Calculated properties

With r²SCAN, we obtain for wurtzite GaN with La on 8.33% of the cation sites ((0001) film at -1% biaxial strain, one quasi-random Ga44La4N48 cell, uniform polarization reversal through the layered hexagonal structure) (remark: the same calculation in r2SCAN+rVV10 missed its lab check; real films switch at far lower fields) a theoretical intrinsic coercivity from the steepest slope of the polarization-reversal path, forward of 46.7 MV/cm and an intrinsic switching field from the maximum slope of the energy path, backward of 48.3 MV/cm.
With ωB97M-V/C-PCM//B3LYP-D4, we obtain for the aqueous cleavage of the Si-Cl bond of Si(OSiH3)(OH)2-Cl (a cluster model of SiO2 with leftover Cl) by water (helped by HF) (plus 3 explicit H2O, etchant conc. 1 M, proceeding directly with no adduct on a path other than the lowest found) (remark: this method missed its lab check) a Gibbs free energy of activation ΔG‡ at 25 °C for the greatest climb from the reactants or any previously reached minimum of 52.0 kJ/mol.